At the r2SCAN with HSE06 band edges level, vanadium incorporated on the Zn sublattice in zincite (ZnO) (chemical potentials referenced to the elemental phases) (remark: not checked against measurements) shows a midgap formation energy of -2.89 eV and a most stable charge state with the Fermi level at midgap of 2 e.

At the PBEsol + Landauer transport level, the contact between the (111) face of face-centered cubic iridium and the (0001) face of TaSi2 in the C40 structure (lowest layer listed first, 3 and 1 surface cells matched, strain within 0.7%, close-packed rows parallel) (remark: the same calculation in r2SCAN missed its lab check on sharp joins of pure metals; an idealized interface) shows an ASR (area-specific resistance) of 2.32 fΩ m², a mean reflection coefficient for electrons arriving from the bottom Ir layer of 86.9 %, a mean R for electrons entering the interface from the upper TaSi2 of 28.5 % and a Landauer–Büttiker conductance per unit area of 0.2489 ×10¹⁵ S/m².

At the rev-vdW-DF2 level, substitutional In at the Ir site 0.6 Å below the Si-terminated IrSi(011) surface (In relaxes to an off-site position, axes chosen so that b < a < c) (remark: this method missed its lab check on pure metals) shows a ΔE_sub (In from InH3(g) − 3/2 H2(g), Ir to Ir(s)) of -1.86 eV.

At the r2SCAN+rVV10 level, HfCl4 adsorbed on fluorinated hexagonal La2O3(0001), with 15.0 F per nm² (coverage 0.83 per nm², intact) (remark: one of several forms of this termination; the surface is metastable, as it has a lower form; a bond of the surface opens) shows a deformation energy of the surface of 2.76 eV, a molecular deformation energy on adsorption of 1.61 eV, an adsorbate-slab interaction energy, excluding deformation energies of -6.50 eV, an Ec^nl contribution to E_ads of -0.59 eV, a ΔZPE of adsorption of 0.02 eV and a maximum adsorbate vibrational wavenumber (harmonic approximation) of 400 cm⁻¹.

According to r2SCAN+rVV10, one N2 molecule in a-AlN (most favorable site in one cell, center to nearest glass atom 2.19 Å before insertion, shortest contact after insertion 2.27 Å for N–N) (remark: not checked against measurements; a learned potential made the glass; for the intact gas, which may also react with the glass; the gas is partly an ion, which semilocal DFT favours) has a solution energy (relative to the free gas, negative if bound) of 3.02 eV and an E_sol(with ZPE) − E_sol(without ZPE) of 0.08 eV.

At the transition-state theory on r2SCAN+rVV10 level, one adsorbed H atom on an Ru(0001) substrate (remark: this method missed its lab check on barriers; the program warned about an electronic state; only a scale, as the barrier is under 3 kT) shows a rate constant k_hop(400 °C) per path, easiest direction of 1.4e+12 s⁻¹.

At the transition-state theory on optB88-vdW//r2SCAN+rVV10 level, the reaction HfCp(NMe2)3 → C11H22HfN3* + H* (by C-H scission; HfCp(NMe2)3 = (cyclopentadienyl)tris(dimethylamido)hafnium) at a full inhibitor layer of diethyl sulfide (bound by Et2S → C2H5S* + C2H5*; 2.7 per nm²) on clean W(110) surface (A = 1.48 nm², P = 10 Pa) (remark: not checked against measurements; the inhibitors move aside, over an unknown barrier; with estimated vibrations) shows an Ea(from adsorbed state, 250 °C) in the Arrhenius rate law of 1.44 eV, a log10 k_fwd (k_fwd in s⁻¹, adsorbed reactant) at 250 °C of -5.7, a log10 of the back-reaction rate constant in s⁻¹ at 250 °C of 10.0 and a log10 of the reactive uptake coefficient at 250 °C of -16.9.

At the r2SCAN+rVV10 level, a slab model of the monoclinic HfO2 (010) surface (P21/c, free-standing, 6 cation layers) (pristine surfaces, ε_biaxial = -1.5%) (remark: not checked against measurements) shows a mid-film cation–anion polar displacement (in-plane magnitude) of 0.036 angstrom and a magnitude of the cation off-centring relative to the anions, perpendicular to the surface, at the centre of the film of 0.000 angstrom.

At the r2SCAN on HSE06 geometries level, N on Si's site next to Sn on Si's site in diamond cubic Si (Fd-3m) (charge 0, spin 1/2, about C3v symmetry, nucleus: Si with 4 Si at 2.34 to 2.36 Å, 3.94 Å from the atom with the most spin, mean of 3 alike) shows a site spin magnetisation (Voronoi-cell integration) of 0.024 electrons.

According to rev-vdW-DF2, Mo((CH3)3CN)2(N(CH3)2)2 adsorbed on Mo(110) precovered with 9.1 NH per nm² (lateral cell area: 1.75 nm²) (remark: it may split as it lands) has a d_max(C-C) within the adsorbate of 1.54 angstrom, a max. Mo-N bond length (adsorbate) of 1.97 angstrom and a max. C-N bond length (adsorbate) of 1.46 angstrom.

According to LC-ωPBE-D3(BJ)/SMD//B3LYP-D4, the aqueous oxidation of the Si-Si bond of SiH(OSiH3)(SiH3)-SiH3 (a cluster model of silicon's native oxide) by H2O2 (stepwise oxidative pathway, 1 M etchant, 3 added explicit waters) (remark: this method missed its lab check; in ωB97M-V/SMD it lies below a neighboring minimum, so is no barrier from that side) has a G(TS1) − ΣG(isolated reactants) at 25 °C (Si–O bond formation and 2 H transfers) of 75.2 kJ/mol.

At the BEEF-vdW on rev-vdW-DF2 geometries level, an ordered monolayer of the phosphonic acid C6H7O3P (R-PO(OH)2 → RPO3H* + ½ H2, R = phenyl) on bare Au(111) surface (packing density 3.43 molecules/nm², 1 per supercell) (remark: this kind of calculation missed its lab check; such changes were mostly too negative; without the herringbone reconstruction) shows a WF shift vs. uncoated substrate of -0.59 eV.

According to PBE0-D3(BJ)//ωB97X-D3(BJ), the formation of [HfCl3]⁻ together with rearranged [NC4H8]⁺ by electron impact on HfCl3(NC4H8)(g) (ligand: pyrrolidino) (remark: not checked against measurements) has an Eth (thermochemical, 0 K) of 8.17 eV.

According to CCSD(T)//PBE0-D3(BJ), the gas-phase reaction Si(NC4H8)(OMe)3 → Si(OMe)3 + NC4H8 (NC4H8: pyrrolidino) (remark: not checked against measurements) has a bond dissociation enthalpy at 298 K of 428.0 kJ/mol.

At the r2SCAN level, an O atom (bonded to 3 In and 1 Zn; 3.10 Å from the defect) at interstitial H (charge -1; as H on metal; nearest metals In at 1.9 Å, In at 2.2 Å, In at 2.5 Å, In at 2.6 Å and Zn at 3.2 Å) in amorphous In-Ga-Zn-O (In:Ga:Zn = 4:1:1) (remark: not checked against measurements; a learned potential made the glass; usually not the lowest form at this charge; includes a lasting rearrangement of the glass; without the cell's charged background, about 0.2 eV higher per unit of positive charge; with the core hole its sign may differ) shows an initial-state oxygen 1s core-electron binding energy minus its mean value in the film without defects of 0.13 eV and an initial-state O 1s core-level binding energy shift relative to the same atom in the defect-free structure of 0.07 eV.

According to PBE0-D3(BJ)/SMD//B3LYP-D4 with no outer waters and a literature proton hydration energy, the aqueous equilibrium [Ru(NH2OH)2(H2O)4]³⁺ ⇌ [Ru(NH2OH)2(OH)(H2O)3]²⁺ + H⁺ (ligand, in any protonation state: hydroxylamine) (remark: the same calculation in ωB97M-V/SMD missed its lab check; the method's mean absolute error on like measurements is 4.1 log units) has an acid dissociation constant (pKa) at 25 °C of -5.3.

According to r2SCAN+rVV10//rev-vdW-DF2, the reaction Al(iPr-amd)* → Al* + iPr-amd* on Cu(111) (iPr-amd: N,N'-diisopropylacetamidinate) (remark: this method puts whole depositions too far uphill) has a reaction energy for separately adsorbed reactants and products of 1.80 eV.

According to HSE06, interstitial H next to interstitial O in zinc-blende SiGe (F-43m) (an ordered alloy, charge 0, spin 1/2, about Cs symmetry, nucleus: Si with 4 Ge at 2.40 Å, 6.0 Å from the atom with the most spin, mean of 2 alike) (remark: this charge is never the stable one; the isotropic part lacks core polarization) has a ²⁹Si a_iso of -13.9 MHz and a ²⁹Si anisotropic hyperfine parameter b (with A∥ = a + 2b) of -2.06 MHz.

According to r2SCAN+rVV10//rev-vdW-DF2, the surface reaction Al(CH3CH(CH2)CH3)(Me-amd)(ads) → Al(Me-amd)(ads) + CH3CH(CH2)CH3(ads) on Al3Sc(111) (Al/Sc termination) (Me-amd: N,N'-dimethylacetamidinate) (remark: the same calculation in rev-vdW-DF2 missed its lab check) has a forward activation barrier from the adsorbed reactant of 1.24 eV.

At the B3LYP-D4/C-PCM level, the first transition state in the aqueous cleavage of the Si-C bond of Si(CH2SiH3)2F-CH2SiH3 (a cluster model of SiC or SiCO) by F⁻ (3 further explicit waters, etchant at 1 mol/L, associative path; at this point: Si-F forms) shows a distance between the central Si and the leaving C of 1.874 angstrom, an imaginary frequency (absolute value) of 86 cm⁻¹, a Si···F distance for the bond being formed of 2.330 angstrom and an angle between the forming bond and the leaving-group bond of 83 degrees.

According to PBE0-D3(BJ)//ωB97X-D3(BJ), RhF5 → RhF4 + F (gas phase) (remark: not checked against measurements) has a BDE(0 K) of 1.44 eV.

According to r2SCAN+rVV10, a free-standing rutile (P42/mnm) SnO2(100) slab with 6 cation layers (lateral cell dimensions optimized, as-cut areas used, no adsorbates) (remark: not checked against measurements) has an average Bader charge on the cations of cation plane 1, counting inwards from the surface (mean of the two sides) of 2.46 e, an average Bader charge on the cations of cation plane 2, counting inwards from the surface (mean of the two sides) of 2.60 e and an average Bader charge on the cations of cation plane 3, counting inwards from the surface (mean of the two sides) of 2.61 e.

According to HSE06-D3(BJ)//r2SCAN+rVV10, the reaction Al(CH3)3* → Al vacancy + Al(CH3)3(g) at a top Al atom (originally bonded to 3 F and 3 O) on fluorinated α-Al2O3(0001) with 10.2 F/nm² (on a reconstructed surface, cell area 1.37 nm²) (remark: not checked against measurements; a state may be metastable; the starting site has a lower form; the surface has many rebuilt forms, and lower ones may exist) has an E_des(etch product) of 3.30 eV.

At the harmonic transition-state theory on rev-vdW-DF2 level, the reaction Ni(tmeda)Cl2* + H* → Ni(tmeda)Cl* + HCl* on Si-terminated NiSi2(111) (tmeda: tetramethylethylenediamine) (remark: this method missed its lab check on barriers; a lower path, on which other bonds change too, may exist; only an estimate, as no saddle converged; further bonds break past the saddle) shows a log10(kf/s⁻¹) at 200 °C, per site at unit coverages of 7.0, a log10(kf/s⁻¹) at 300 °C, per site at unit coverages of 8.2, a log10(kf/s⁻¹) at 400 °C, per site at unit coverages of 9.0 and a base-10 logarithm of the per-site reverse rate constant in s⁻¹ at 300 °C and unit coverages of 3.5.